First-principles data

An O atom (in ClMoO2; bonded to Mo, and to Rh of the surface; one of 2 alike) of the adsorbed product of the step MoO2Cl2 → MoO2Cl* + Cl* on bare Rh(111) (coverage 1.01 per nm²) was studied in r2SCAN ΔSCF on r2SCAN+rVV10 geometries (remark: not checked against measurements; the product may have lower forms), where its O 1s binding energy shift relative to O bonded to Mo in gas-phase MoO2Cl2 (work function of the adsorbate-free surface added) equals -3.36 eV, its initial-state component of the O 1s binding energy shift with respect to O bound to Mo in gaseous MoO2Cl2, vacuum-referenced by adding the adsorbate-free surface's work function equals -0.40 eV and its final-state effect on the O 1s core-electron binding energy shift from O bonded to Mo in gaseous MoO2Cl2, with energy scales aligned by adding the adsorbate-free surface's work function equals -2.96 eV.